## trigonal Cd5HgS5Te (P3m1), at 4 GPa
PBE0 results
remark: doubtful: the result may owe much to the strain of another method's geometry
theoretical smallest direct gap: 1.106 eV